Co(HSeO<sub>3</sub>)<sub>2</sub>·2H<sub>2</sub>O [P2<sub>1</sub>/c]
functional: r²SCAN+U+rVV10 and HSE06
centre of the most intense infrared absorption band: 3184 cm⁻¹
highest infrared intensity among the vibrational modes: 4050 km/mol
total infrared intensity: 17254 km/mol
highest LO frequency of the IR-active modes: 3549 cm⁻¹

In<sub>2</sub>SeS [P3m1]
functional: r²SCAN+rVV10 and r²SCAN
centre of the most intense infrared absorption band: 143 cm⁻¹
highest infrared intensity among the vibrational modes: 306 km/mol
total infrared intensity: 640 km/mol
highest LO frequency of the IR-active modes: 367 cm⁻¹